Calculated properties

[r2SCAN meta-GGA] cubic HfC (hafnium carbide) [Fm-3m], Al at the Hf position (Al_Hf), chemical potentials bounded by the elemental phases or spontaneous vacancy formation, competing compounds not considered (remark: not checked against measurements): solution energy of Al under Hf-rich conditions, relative to bulk Al = 3.27 eV, solution energy of Al under C-rich conditions, relative to bulk Al = 1.83 eV
[PBEsol on r2SCAN geometries] cubic ZrC (zirconium carbide) [Fm-3m], Cd at the C position (Cd_C), chemical potentials bounded by the elemental phases or spontaneous vacancy formation, competing compounds not considered (remark: not checked against measurements): solution energy of Cd under Zr-rich conditions, relative to bulk Cd = 3.92 eV, solution energy of Cd under C-rich conditions, relative to bulk Cd = 4.89 eV
[PBEsol on r2SCAN geometries] amorphous HfSiO4 with one added Mn atom, charge state q = +4, electron chemical potential at midgap, average over the cells' most stable sites (remark: not checked against measurements; a learned potential made the glass; charge or spin leaves the guest in some cells): E_sol vs. bulk Mn = 4.04 eV, E_sol (ref. free Mn atom) = -0.52 eV
[PBEsol on r2SCAN geometries] amorphous ZrO2 with one added Mg atom, charge state q = +2, electron chemical potential at midgap, average over the cells' most stable sites (remark: not checked against measurements; a learned potential made the glass): E_sol vs. bulk Mg = -3.75 eV, E_sol (ref. free Mg atom) = -5.46 eV
[r2SCAN meta-GGA] Ge interstitial in hydrogenated amorphous silicon (a-Si:H, 10 at.% H), q = 0, average of the lowest-energy sites of the cells (remark: not checked against measurements; a learned potential made the glass): E_sol vs. bulk Ge = -0.31 eV, E_sol (ref. free Ge atom) = -4.18 eV
[PBEsol on rescaled r2SCAN geometries] TiAl3 [I4/mmm], interstitial P, most stable site, P next to 5 Al and 4 Ti, host Al displaced off the lattice sites, P taken from PH3 with release of H2 (remark: not checked against measurements): heat of solution without zero-point correction = 1.30 eV, E_sol incl. r2SCAN ZPE = 1.12 eV
[rev-vdW-DF2 on r2SCAN+rVV10 geometries] Sc2O3 glass, one N2 molecule, most stable site in a single supercell, center 0.87 Å from the nearest unperturbed host atom, shortest guest–host distance d(N–Sc) = 2.30 Å (remark: not checked against measurements; a learned potential made the glass; bonds of the glass change; for the intact gas, which may also react with the glass): energy of solution from the gas phase (negative if energetically favourable) = 1.95 eV
[r2SCAN+rVV10 on r2SCAN geometries] extra Sn atom in amorphous SiO2 with one OH group per six Si, q = 0, average of the lowest-energy sites of the cells (remark: not checked against measurements; the glass is a bond-switching model): E_sol vs. bulk Sn = 0.82 eV, E_sol (ref. free Sn atom) = -2.57 eV
[PBEsol on r2SCAN geometries] hexagonal VN (vanadium nitride) [P-6m2], Fe at the N position (Fe_N), chemical potentials bounded by the elemental phases or spontaneous vacancy formation, competing compounds not considered (remark: not checked against measurements): solution energy of Fe under V-rich conditions, relative to bulk Fe = 5.23 eV, solution energy of Fe under N-rich conditions, relative to bulk Fe = 7.99 eV
[PBEsol on rescaled r2SCAN geometries] tetragonal AlN2Ti [I41/amd], bound Br–vacancy pair, with the vacancy on the N site,, Br adjacent to 3 Al, 3 Ti, 10 N (vacancy creation included, Br2(g) reservoir, removed N to the pure element) (remark: not checked against measurements): heat of solution without zero-point correction = 7.27 eV, E_sol incl. r2SCAN ZPE = 7.31 eV
[r2SCAN meta-GGA] cubic CoSi2 (cobalt disilicide) [Fm-3m], Bi at the Co position (Bi_Co) (remark: not checked against measurements): Bi impurity formation energy, referenced to bulk Bi and bulk Co = 5.23 eV
[RPBE on r2SCAN geometries] NiSi [Pnma], Cr on Ni's site (remark: not checked against measurements): Cr impurity formation energy, referenced to bulk Cr and bulk Ni = 1.09 eV
[PBEsol on rescaled r2SCAN geometries] Ni3Al [Pm-3m], interstitial S, most stable site, S next to 6 Ni, S taken from S2 gas (remark: not checked against measurements; run without spin, though r2SCAN would give the crystal moments): heat of solution without zero-point correction = 0.01 eV, E_sol incl. r2SCAN ZPE = 0.08 eV
[optB86b-vdW on r2SCAN geometries] hexagonal NbSi2 (niobium disilicide) [P6222], Li interstitial defect (Li_i) (remark: not checked against measurements): E_sol(Li) vs. bulk Li = 2.30 eV
[r2SCAN+rVV10 on r2SCAN geometries] an extra Rh atom in amorphous MgAl2O4, charge +2, Fermi level at mid-gap, mean over cells' lowest sites (remark: not checked against measurements; a learned potential made the glass): E_sol vs. bulk Rh = 3.55 eV, E_sol (ref. free Rh atom) = -2.24 eV
[RPBE on r2SCAN geometries] cubic NiSi2 (nickel disilicide) [Fm-3m], Ga at the Si position (Ga_Si) (remark: not checked against measurements): Ga impurity formation energy, referenced to bulk Ga and bulk Si = -0.18 eV
[r2SCAN+rVV10 on rescaled r2SCAN geometries] orthorhombic MoN (molybdenum mononitride) [Pnma], Ar interstitial defect (Ar_i), Ar replaces N and the displaced N goes off-lattice (lowest-energy site), 6 Mo/9 N neighbours, vs. Ar gas (remark: not checked against measurements; the defect's cell may have distorted, which slightly raises its energy; the small cell strains the interstitial, raising its energy): heat of solution without zero-point correction = 12.67 eV, E_sol incl. r2SCAN ZPE = 12.72 eV
[RPBE on r2SCAN geometries] hexagonal V2AlC (vanadium aluminum carbide) [P63/mmc], Ag at the vanadium position (Ag_V) (remark: not checked against measurements): Ag impurity formation energy, referenced to bulk Ag and bulk V = 3.48 eV
[r2SCAN+rVV10 on rescaled r2SCAN geometries] cubic CoSi (cobalt monosilicide) [P213], bound I–vacancy pair, with the vacancy on the Si site,, 7 Co and 6 Si around I, counting Si vacancy formation relative to pure Si, I supplied by HI with loss of H2 (remark: not checked against measurements): heat of solution without zero-point correction = 6.26 eV, E_sol incl. r2SCAN ZPE = 6.29 eV
[HSE06 on r2SCAN geometries] an extra Ir atom in amorphous SiOₓ with x = 1.5, charge +2, Fermi level at mid-gap, mean over cells' lowest sites (remark: not checked against measurements; the glass is a bond-switching model; the glass settled further in some cells): E_sol (ref. free Ir atom) = -2.37 eV
[RPBE on r2SCAN geometries] cubic RhAl (rhodium aluminide) [Pm-3m], Pd at the Rh position (Pd_Rh), chemical potentials bounded by the elemental phases or spontaneous vacancy formation, competing compounds not considered (remark: not checked against measurements): solution energy of Pd under Rh-rich conditions, relative to bulk Pd = 0.50 eV, solution energy of Pd under Al-rich conditions, relative to bulk Pd = -1.08 eV
[r2SCAN meta-GGA] RhSi [Pnma], interstitial Li (remark: not checked against measurements): E_sol(Li) vs. bulk Li = 0.95 eV
[optB86b-vdW on r2SCAN geometries] RuTi [Pm-3m], Si on Ti's site, rich limits set by the pure elements or spontaneous vacancies, ignoring other compounds (remark: not checked against measurements): solution energy of Si under Ru-rich conditions, relative to bulk Si = -1.69 eV, solution energy of Si under Ti-rich conditions, relative to bulk Si = -0.17 eV
[PBEsol on r2SCAN geometries] WC [P-6m2], Sb on W's site (remark: not checked against measurements): Sb impurity formation energy, referenced to bulk Sb and bulk W = 6.19 eV
[r2SCAN meta-GGA] amorphous Ti38B25N37 with one added Re atom, largest-void insertion with ionic relaxation, mean of the per-site values (remark: not checked against measurements; a learned potential made the glass): E_sol vs. bulk Re = 0.96 eV
[RPBE on r2SCAN geometries] HfN [Fm-3m], Zr on Hf's site, rich limits set by the pure elements or spontaneous vacancies, ignoring other compounds (remark: not checked against measurements): solution energy of Zr under Hf-rich conditions, relative to bulk Zr = -0.59 eV, solution energy of Zr under N-rich conditions, relative to bulk Zr = -1.36 eV
[PBEsol on r2SCAN geometries] amorphous TiSi2O6 with one added Ru atom, charge state q = +1, electron chemical potential at midgap, average over the cells' most stable sites (remark: not checked against measurements; a learned potential made the glass; charge or spin leaves the guest in some cells; this method may prefer other sites): E_sol vs. bulk Ru = 3.34 eV, E_sol (ref. free Ru atom) = -4.43 eV
[optB86b-vdW on r2SCAN geometries] orthorhombic TiSi (titanium monosilicide) [Pnma], Os at the Si position (Os_Si) (remark: not checked against measurements): Os impurity formation energy, referenced to bulk Os and bulk Si = 1.76 eV
[DD-PBE0 on r2SCAN geometries] an extra Mn atom in hydrogenated amorphous silicon nitride (SiN:H) with 20% H, charge +3, Fermi level at mid-gap, mean over cells' lowest sites (remark: not checked against measurements; the glass is a bond-switching model; the guest binds to a flaw of the glass in some cells): E_sol (ref. free Mn atom) = 1.45 eV
[HSE06 on r2SCAN geometries] an extra Zn atom in amorphous HfO2, charge +2, Fermi level at mid-gap, mean over cells' lowest sites (remark: not checked against measurements; a learned potential made the glass; the glass settled further in some cells): E_sol (ref. free Zn atom) = -1.78 eV
[PBEsol on r2SCAN geometries] cubic RuSi (ruthenium monosilicide) [Pm-3m], Zn at the Ru position (Zn_Ru) (remark: not checked against measurements): Zn impurity formation energy, referenced to bulk Zn and bulk Ru = 3.22 eV
[RPBE on r2SCAN geometries] amorphous Mo2C with one added Ag atom, largest-void insertion with ionic relaxation, mean of the per-site values (remark: not checked against measurements; a learned potential made the glass): E_sol vs. bulk Ag = 2.57 eV